Within r2SCAN meta-GGA, La2Cd (space group #139) is found to have an atomic volume of 33 Å3/atom.

Within DFT (PBEsol), ScZrP (space group Pnma) is found to have an atomic volume of 18 Å3/atom.

Within r2SCAN+rVV10, Sn3Mo4Te8Cl6 (space group #149) is found to have an atomic volume of 29 Å3/atom.

Within r2SCAN meta-GGA, RbGa(SeO4)2 (space group P321) is found to have an atomic volume of 16 Å3/atom.